{"compound": "MoTiS₄", "space_group": "P6̄m2, no. 187", "system": "uniaxially strained by -0.5% along [11̄00]", "method": "GFN1-xTB (tight binding)", "remark": "doubtful: it relaxed to a cell whose proportions differ from the given one's by over 8%", "computed bandgap [eV]": 0.09}
{"compound": "AgNaN₂O₄", "space_group": "Cm, no. 8", "method": "r2SCAN meta-GGA", "computed bandgap [eV]": 2.13}
{"compound": "Co₂Ti₂GeSi", "space_group": "P6̄, no. 174", "method": "WC", "computed bandgap [eV]": 0.00}
{"compound": "In₂O₃", "space_group": "C2/m, no. 12", "method": "HSE06@PBE", "computed bandgap [eV]": 2.46, "experiment": "In2O3 (cubic, Ia-3): band gap 2.8 eV (direct)"}
{"compound": "RuO4", "space_group": "C2/c", "method": "HSE06 hybrid DFT", "computed bandgap [eV]": 3.47}
{"compound": "Al2SeS", "space_group": "P-6m2", "method": "HSE06@PBE", "computed bandgap [eV]": 2.02}
{"compound": "ZnIn2TiN4", "space_group": "P-6m2", "method": "GGA-PBEsol", "computed bandgap [eV]": 0.32}
{"compound": "Bi₃SbTe₆", "space_group": "R3m, no. 160", "system": "-3% biaxial (0001) strain at constant perpendicular cell length", "method": "PBE+D3(BJ)", "remark": "doubtful: the gap is so narrow that the bands may be crossed or inverted", "computed bandgap [eV]": 0.08}
{"compound": "Ti₂SrBaS₆", "space_group": "P6̄m2, no. 187", "method": "RPBE", "computed bandgap [eV]": 0.00}
{"compound": "GaInY₂O₆", "space_group": "P6̄m2, no. 187", "system": "+3% (0001) biaxial strain", "method": "HSE06@PBE", "computed bandgap [eV]": 3.81}
{"compound": "LiBr", "space_group": "I4/mmm, no. 139", "method": "HSE06@PBE", "computed bandgap [eV]": 5.71, "experiment": "LiBr (rock salt, Fm-3m): band gap 7.6 eV (mostly low-temperature values)"}
{"compound": "Hg2PCl", "space_group": "P3m1", "method": "r2SCAN meta-GGA", "computed bandgap [eV]": 0.00}